First-principles data

zinc beryllium selenide ZnBe2Se3 (Cc), valence-band holes / HSE06 + SOC / maximum power factor per unit relaxation time (PF/τ) at 300 K: 7.2 ×10¹⁰ W/(m K² s) / maximum power factor per unit relaxation time (PF/τ) at 600 K: 24 ×10¹⁰ W/(m K² s) / maximum power factor per unit relaxation time (PF/τ) at 900 K: 47 ×10¹⁰ W/(m K² s)
Cu2Cr3GeS8 (R-3m), absolute temperature 600 K / r²SCAN / cubic-to-harmonic force ratio in percent at classical thermal displacements: 25 / 100 × τ_4ph⁻¹/τ_total⁻¹ for heat-carrying modes: 11 / percentage contribution of tunneling to thermal conductivity: 5
samarium scandium silicide SmScSi (I4/mmm) / r²SCAN / averaged Sm self-IFC: 93 N/m / averaged Sc self-IFC: 90 N/m / averaged Si self-IFC: 93 N/m
potassium silver arsenide K2AgAs (Cmcm) / r2SCAN+rVV10 / specific heat at constant volume at 298 K: 0.372 kJ/(kg K)
calcium zirconium oxide CaZrO3 (R3c) / r²SCAN / spontaneous electric polarisation (Ps): 51.5 μC/cm2 / upper bound on the polarization switching barrier: 23.3 meV per atom / upper bound on the polar well depth: 23.3 meV per atom / upper limit on the intrinsic ferroelectric switching field Esw: 8.5 MV/cm / excess energy of the non-polar reference phase over the polar crystal: 23.3 meV per atom
CuCoGeS4 (Imma) / r²SCAN / one-dimensional r.m.s. amplitude of vibration of copper atoms at 298 K: 0.091 Å / one-dimensional r.m.s. amplitude of vibration of cobalt atoms at 298 K: 0.062 Å / one-dimensional r.m.s. amplitude of vibration of germanium atoms at 298 K: 0.074 Å / one-dimensional r.m.s. amplitude of vibration of sulfur atoms at 298 K: 0.070 Å
AlPS4 (P222) / r2SCAN and r2SCAN+rVV10 / n (E ∥ a): 1.967 / refractive index nb (E ∥ b): 1.992 / refractive index for polarisation parallel to the c-axis: 1.897
ordered Hf0.5Zr0.5O2 (Cmmm) / r²SCAN / static k value: 29.9; vs expt.: Hf0.5Zr0.5O2 (alloy, mixed orthorhombic/tetragonal): static permittivity 61 (298 K, 10 nm ALD film, oxygen-deficient (0.1 s ozone dose), 1 kHz, zero bias, small-signal capacitance)